Within r2SCAN meta-GGA, FeCoIrGa in F-43m is found to have a unscreened plasma energy of free electrons of 5.32 eV, a sunlight absorbed by an opaque piece of 45 %, a daylight through a 10 nm film of 14 % and a mean interband ε2 from 800 to 2500 nm of 9.7.
Pd<sub>3</sub>Cu<sub>5</sub>Au<sub>3</sub> in Cm, monoclinic was studied in r2SCAN meta-GGA, where its mean Bader charge (Pd) equals -0.15 e, its mean Bader charge (Cu) equals 0.30 e and its mean Bader charge (Au) equals -0.34 e.
V<sub>2</sub>NiCu in P4/mmm, tetragonal was studied in r2SCAN meta-GGA, where its width of hyperbolic range equals 0.00 eV and its mean interband ε2 from 800 to 2500 nm equals 45.
Ca<sub>4</sub>Au<sub>3</sub> in R-3m, rhombohedral was studied in r2SCAN meta-GGA, where its interband ε2 (0.5 eV) equals 78, its interband ε2 (0.75 eV) equals 64, its interband ε2 (1 eV) equals 43, its interband ε2 (1.25 eV) equals 22, its interband ε2 (1.5 eV) equals 13 and its interband ε2 (2 eV) equals 5.1.
Within HSE06 hybrid DFT, Na<sub>2</sub>CdTiO<sub>4</sub> in I-4, tetragonal is found to have a calculated least direct gap of 4.89 eV and a calculated band gap with spin-orbit coupling of 4.35 eV.
Rb<sub>3</sub>Na(SeO<sub>3</sub>)<sub>2</sub> in P-3m1, trigonal was studied in r2SCAN meta-GGA, where its nearest neighbours (Se–O) equals 1.70 Å, its nearest neighbours (Na–O) equals 2.47 Å and its nearest neighbours (Rb–O) equals 2.90 Å.
Within r2SCAN+rVV10 shifted to the HSE06 gap, Cs<sub>5</sub>AuPoO<sub>2</sub> in P4/mmm, tetragonal is found to have a refractive index at long wavelengths of 1.94, an electronic permittivity of 3.76, a refractive index at 589 nm of 2.04, a birefringence at long wavelengths of 0.103, a birefringence at 589 nm of 0.152 and an onset of direct absorption at 1 per μm of 2.64 eV.
Within r2SCAN meta-GGA, SrAg in Pnma, orthorhombic is found to have a nearest neighbours (Ag–Ag) of 2.89 Å and a nearest neighbours (Sr–Ag) of 3.33 Å.